Calculated properties

## InAs (P3m1, #156), Te dopant on an As site (TeAs), 1 in 18
PBEsol results
remark: doubtful
substitution energy: 0.17 eV

## rock-salt HfN (Fm-3m, #225), O dopant on a N site (ON), 1 in 16
PBE results
substitution energy: -0.92 eV